LAK on r²SCAN geometries run on a-InGaZnO₄ (cooling rate 270 K/ps), Zn atom (bonded to 4 O; to 5 O without the defect; 3.42 Å from the defect) at an O vacancy (charge 0; the missing O was bonded to 1 In, 1 Ga and 2 Zn; nearest metals Zn at 1.7 Å, Zn at 1.7 Å, Ga at 1.7 Å, In at 2.4 Å and In at 3.4 Å) (remark: such values missed their lab check; a learned potential made the glass; includes a lasting rearrangement of the glass) finished: quadrupole coupling C_Q of ⁶⁷Zn = 20.8 MHz
r2SCAN run on amorphous In-Zn mixed oxide with a molar In-to-Zn ratio of 1:3, Zn atom (bonded to 4 O and 1 H; to 4 O without the defect; 1.73 Å from the defect) at interstitial H (charge -1; as H on metal; nearest metals Zn at 1.7 Å, Zn at 1.7 Å, Zn at 2.6 Å, In at 3.0 Å and Zn at 3.1 Å) (remark: such values missed their lab check; a learned potential made the glass; usually not the lowest form at this charge; includes a lasting rearrangement of the glass) finished: quadrupole coupling C_Q of ⁶⁷Zn = 18.2 MHz, field-gradient asymmetry η = 0.50
LAK on r²SCAN geometries run on amorphous In-Ga-Zn oxide (In:Ga:Zn = 1:3:6), Zn atom (bonded to 4 O; 3.69 Å from the defect) at an O vacancy (charge 0; the missing O was bonded to 1 Ga and 2 Zn; nearest metals Ga at 1.5 Å, Zn at 1.6 Å, Zn at 2.6 Å, Ga at 2.9 Å and Zn at 3.7 Å) (remark: such values missed their lab check; a learned potential made the glass; includes a lasting rearrangement of the glass) finished: quadrupole coupling C_Q of ⁶⁷Zn = 27.9 MHz
HSE06 on r²SCAN geometries run on amorphous In-Ga-Zn oxide (In:Ga:Zn = 1:1:4), Zn atom (bonded to 4 O; 3.31 Å from the defect) at an O vacancy holding one H (charge -1; as H on metal; the missing O was bonded to 1 Ga and 2 Zn; nearest metals Zn at 1.6 Å, Zn at 1.7 Å, Zn at 2.1 Å, Zn at 2.2 Å and Zn at 3.3 Å) (remark: such values missed their lab check; a learned potential made the glass; it may ionize in a larger cell; metals trap two of the electrons, and in HSE06 such forms are almost never as stable as charge +1; includes a lasting rearrangement of the glass) finished: quadrupole coupling C_Q of ⁶⁷Zn = 21.2 MHz